wurtzite GaN with Zn on 16.7% of the cation sites and Ti on 16.7% of the cation sites, stress-free, one quasi-random Ga32Zn8Ti8N48 cell, single domain / GGA-PBEsol (remark: not checked against measurements) / piezoelectric constant e33 0.96 C/m² / piezoelectric constant e31 -0.42 C/m² / piezoelectric constant e15 -0.22 C/m² / piezoelectric constant e31,f of a clamped film -0.77 C/m²
adlayer of CH₃CH(CH₂)CH₃ on Al-terminated γ-TiAl(110), 1.37 nm² cell / RPBE//rev-vdW-DF2 (remark: not checked against measurements) / mean formation energy per adsorbate (0.7 per nm², against CH4(g) and H2(g)) 3.44 eV
the gas-phase reaction ZnCl(NiPr2) → ZnCl(NHiPr) + propene / transition-state theory on ωB97M(2)//PBE0-D3(BJ) (remark: not checked against measurements) / log10 of the high-pressure rate constant in s⁻¹ (200 °C) -17.1 / log10 of the high-pressure rate constant in s⁻¹ (300 °C) -11.9 / log10 of the high-pressure rate constant in s⁻¹ (400 °C) -8.1
Co(CH3NC(CH3)NCH2)(Me-amd) adsorbed on Co/Si-terminated CoSi(100), Me-amd: N,N'-dimethylacetamidinate / RPBE//rev-vdW-DF2 (remark: the same calculation in rev-vdW-DF2 missed its lab check; some starts fell apart, so it may be short-lived) / formation energy (against Co(s), CH4(g), NH3(g) and H2(g)) 10.48 eV
wurtzite GaN (P63mc), interstitial F next to interstitial F, charge -1, spin 1/2, about Cs symmetry, nucleus: Ga with 4 N at 1.96 to 1.97 Å, 2.46 Å from the atom with the most spin / HSE / quadrupole coupling eQVzz/h of ⁶⁹Ga 5.73 MHz / field-gradient asymmetry η 0.50 / net spin on the atom (in its Voronoi cell) 0.002 electrons / net s spin on the atom (in its PAW sphere) -0.005 electrons / net p spin on the atom (in its PAW sphere) -0.007 electrons / net d spin on the atom (in its PAW sphere) 0.009 electrons
C on Si's site near the interface of nitrided SiO2 on the polar faces of 4H-SiC, 5.8 Å into the 4H-SiC from interface 1, the Si face, (0001), of 4H-SiC against nitrided SiO2, at a site bonded to 4 C, Fermi level at the VBM of 4H-SiC, against graphite and Si / HSE (remark: one site in one model; not checked against measurements) / formation energy (charge +2) 4.05 eV / formation energy (charge +1) 3.68 eV / formation energy (charge 0) 3.58 eV / formation energy (charge -1) 7.06 eV / formation energy (charge -2) 10.38 eV
Cl substituting for Co at the coincidence interface of Si-terminated CoSi2(111) with bcc Ta(110), one solute atom per 1.22 nm², matched at 5:8 surface cells, rotated by 24.7°, Ta strained by 0.5% and -1.5% / r²SCAN (remark: not checked against measurements; an idealized interface, with no sites tried inside the Ta; the conductor would break within itself first) / free-surface segregation energy from a substitutional site in bulk CoSi2 (negative if bound) (solute on the CoSi2 fracture surface) -3.99 eV
gas-phase dissociative electron attachment e⁻ + SbPhCl2 → SbPhCl + Cl⁻ / PBE0-D3(BJ)//ωB97X-D3(BJ) (remark: not checked against measurements) / thermochemical threshold energy at 0 K -0.16 eV
the reaction Si3H8* + Cl* → SiH3SiH2SiH2* + HCl* on Si-terminated IrSi(011) (axes b < a < c) / optB88-vdW//rev-vdW-DF2 (remark: not checked against measurements; an adsorbate has partly split) / reaction energy (each species adsorbed separately) -0.52 eV
SiOCH model surface of methylated a-SiO₂ (2.8 Si-CH₃/nm², 1.4 OH/nm²), aniline adsorbed, 1.45 nm² cell / transition-state theory on optB88-vdW//r2SCAN+rVV10 (remark: not checked against measurements; one patch of a glass that a learned potential made; the slab may have a lower form) / Arrhenius activation energy of molecular desorption (250 °C) 1.02 eV / log10 of the rate constant of molecular desorption in s⁻¹ (150 °C) 5.4 / log10 of the rate constant of molecular desorption in s⁻¹ (250 °C) 7.8 / log10 of the rate constant of molecular desorption in s⁻¹ (350 °C) 9.3 / log10 of the rate constant of molecular desorption in s⁻¹ (450 °C) 10.4
ligand-exchange equilibrium [MoF₆(OH)]⁻ + HF ⇌ [MoF₇]⁻ + H₂O in water / PBE0-D3(BJ)/SMD//B3LYP-D4 with no outer waters (remark: not checked against measurements, and ωB97M-V/SMD's mean absolute error on binding constants is 8.1 log units) / log10 of the equilibrium constant at 25 °C 0.6
gaseous HfF4, 10 Pa in 100 Pa of N2 / r2SCAN-D4//PBE0-D3(BJ) (remark: not checked against measurements) / log10 of the equilibrium fraction of formula units that are monomers (100 °C) -1.1 / log10 of the equilibrium fraction of formula units that are monomers (200 °C) 0.0 / log10 of the equilibrium fraction of formula units that are monomers (300 °C) 0.0 / log10 of the equilibrium fraction of formula units that are monomers (400 °C) 0.0
amorphous In-Ga oxide (In:Ga = 3:1), In atom (bonded to 5 O and 1 H; to 6 O without the defect; 2.00 Å from the defect) at an O vacancy holding two H (charge +2; as one H on metal and a hydroxyl; the missing O was bonded to 3 In; nearest metals In at 1.8 Å, In at 2.2 Å, In at 2.3 Å, In at 3.7 Å and In at 3.7 Å) / HSE06 on r2SCAN geometries (remark: such values missed their lab check, which had only other elements; a learned potential made the glass) / quadrupole coupling C_Q of ¹¹⁵In 145 MHz
CH₄ on the fully Si–H terminated Si(111) surface, coverage 0.87 per nm², intact / rev-vdW-DF2//r2SCAN+rVV10 (remark: not checked against measurements) / adsorption energy (negative if bound) -0.09 eV
the 180° domain wall on (010) in polar orthorhombic (Pca21) HfO2, with the tetragonal pattern kept and the polar layers in register / LDA on r2SCAN+rVV10 geometries (remark: not checked against measurements) / wall energy 442.7 mJ/m² / barrier for the whole wall to move one step (with oxygen staying in its cation tetrahedron) 60.3 mJ/m²
corundum (alumina), lithium replacing aluminum, charge -2, no free-carrier scattering, 1e20 defects/cm³ / PBEsol (partly with r2SCAN force constants) + T-matrix and Boltzmann transport (remark: the same calculation in r2SCAN missed its lab check on dopants that give free carriers) / mean phonon-defect scattering rate from the mass change alone (2 THz) 0.042 ns⁻¹ / mean phonon-defect scattering rate from the mass change alone (3 THz) 0.21 ns⁻¹ / mean phonon-defect scattering rate from the mass change alone (4 THz) 0.67 ns⁻¹ / mean phonon-defect scattering rate from the mass change alone (6 THz) 3.9 ns⁻¹ / mean phonon-defect scattering rate from the mass change alone (8 THz) 17 ns⁻¹ / mean phonon-defect scattering rate from the mass change alone (12 THz) 25 ns⁻¹
reduced-density amorphous InGaZnO₄ (ρ = 5.24 g cm⁻³), O atom (neighbours In at 2.01 Å (which has 4 O), In at 2.11 Å (4 O), In at 2.14 Å (6 O); 2.23 Å from the defect) at an O vacancy (charge +1; the missing O was bonded to 2 In and 1 Zn; nearest metals Zn at 1.9 Å, In at 2.3 Å, In at 2.5 Å, Ga at 3.1 Å and Ga at 3.8 Å) / HSE06 on r2SCAN geometries (remark: a learned potential made the glass; this form is never the stable one in HSE06) / net s spin on the atom (in its PAW sphere) 0.008 electrons / net p spin on the atom (in its PAW sphere) 0.025 electrons
(112̄3)[11̄00] symmetric tilt grain boundary in hcp Os / r²SCAN (remark: not checked against measurements) / work of separation to the crystal's plain, relaxed faces 6.09 J/m² / work of cleaving the perfect crystal on the boundary's planes 8.43 J/m²
otherwise clean Si(001)-(2×1) with all first-layer atoms being Ge, reaction SiHCl* → SiCl* + H* (decomposition of an adsorbed fragment; the group's H moves to a surface Ge atom that is bonded to its site) bridging neighbouring atoms of two dimers in one row (Ge and Ge), 2.36 nm² cell / rev-vdW-DF2//r2SCAN+rVV10 (remark: not checked against measurements; a state with two lone dangling bonds may have a lower, spin-polarized form; the initial surface has a lower form) / reaction energy -0.16 eV
β-silicon nitride, platinum replacing silicon, charge +1, spin 1/2, about Cs symmetry, nucleus: N with 2 Si at 1.76 Å and 1 Pt at 2.00 Å, 2.0 Å from the atom with the most spin / r2SCAN on HSE06 geometries / quadrupole coupling eQVzz/h of ¹⁴N 3.94 MHz / net spin on the atom (in its Voronoi cell) 0.102 electrons
isolated system of one neutral magnesium atom and one neutral iron atom, lowest electronic state found, spin-unrestricted / scalar-relativistic r2SCAN / net number of unpaired spins (0.45 Å apart) 0.00 / net number of unpaired spins (0.5 Å apart) 0.00 / net number of unpaired spins (0.6 Å apart) 0.00 / net number of unpaired spins (0.7 Å apart) 0.00 / net number of unpaired spins (0.8 Å apart) 0.00 / net number of unpaired spins (0.9 Å apart) 0.00
alpha-germanium selenide, nickel at an interstitial site / r2SCAN+rVV10 (remark: this charge state isn't settled) / distance from the Ni atom to its nearest neighbour, Ge (charge +2) 2.31 Å
loss of one O atom from adsorbed MoO₂Br to the Mo(110) surface, leaving MoOBr* and O* / optB88-vdW//rev-vdW-DF2 (remark: this method puts whole depositions too far uphill) / reaction energy (each species adsorbed separately) -0.65 eV
antipolar orthorhombic Pbca Hf₀.₅Zr₀.₅O₂ with a titanium cation fraction of 6.25%, clamped to the polar phase's (001) plane at -3% biaxial strain, in its own lowest orientation, one quasi-random Hf15Zr15Ti2O64 cell / r2SCAN+rVV10 / mean Bader charge of Ti 2.35 e / mean Bader charge of Hf 2.73 e / mean Bader charge of Zr 2.69 e / mean Bader charge of O -1.34 e
gaseous CaCl, name: calcium monochloride / ωB97M-V without VV10//ωB97X-D3(BJ) / dipole moment 4.17 D
inward transport of atomic oxygen at the Al₃Ti (110) facet terminated by aluminum, 1.4 O atoms/nm², from its most stable site up to 2.15 Å deep to that 2.15 to 5 Å deep / rev-vdW-DF2 + harmonic transition-state theory (remark: not checked against measurements) / log10 of the rate constant in s⁻¹ (200 °C) 8.0 / log10 of the rate constant in s⁻¹ (300 °C) 8.8 / log10 of the rate constant in s⁻¹ (400 °C) 9.4
amorphous indium zinc oxide with an atomic In:Zn ratio of 1:5, O atom (neighbours Zn at 1.92 Å (which has 4 O), Zn at 1.98 Å (4 O), In at 2.18 Å (6 O), In at 2.20 Å (6 O)), defect-free, quenched sample 1 / r²SCAN (remark: not checked against measurements; a learned potential made the glass) / initial-state O 1s binding-energy shift (relative to its element's mean in the defect-free film) -0.22 eV
fluorinated monoclinic HfO2(-111), with 18.3 F per nm², reaction HfBr4* → Hf vacancy + HfBr4(g) at a top Hf atom (originally bonded to already come out onto the surface, 6.3 Å from its site, and has 6 F), in a rebuilt form of the surface, 1.31 nm² cell / HSE06-D3(BJ)//r2SCAN+rVV10 (remark: not checked against measurements; a state may be metastable; the surface has many rebuilt forms, and lower ones may exist; the surface is metastable, as it has a lower form) / desorption energy of the etch product 2.58 eV
the gas-phase reaction ZnH2 → ZnH + H / a collision-limit estimate on CCSD(T)//PBE0-D3(BJ) (remark: not checked against measurements) / log10 of an upper bound on the high-pressure rate constant in s⁻¹ (200 °C) -20.7 / log10 of an upper bound on the high-pressure rate constant in s⁻¹ (300 °C) -14.2 / log10 of an upper bound on the high-pressure rate constant in s⁻¹ (400 °C) -9.6
formation of [Co(NH₃)₃(H₂O)₃]³⁺ from [Co(NH₃)₂(H₂O)₄]³⁺ and NH₃ in water with loss of H₂O / ωB97M-V/C-PCM//B3LYP-D4 with no outer waters (remark: the same calculation in ωB97M-V/SMD missed its lab check; a species may have a lower form) / log10 of the binding constant at 25 °C 13.1
gaseous MnO2Cl, name: chlorodioxomanganese / ωB97M-V without VV10//ωB97X-D3(BJ) (remark: a ground state's spin is unsure) / dipole moment 0.06 D
antiparallel-stacked heterobilayer of HfSe₂ atop GaSe with the stacking sequence AbbA BaC, sites lettered from the bottom, anions in capitals, strained to a common lattice / rev-vdW-DF2 (remark: not checked against measurements; sensitive to the choice of valence shells) / interlayer spacing between the facing atomic planes 3.219 Å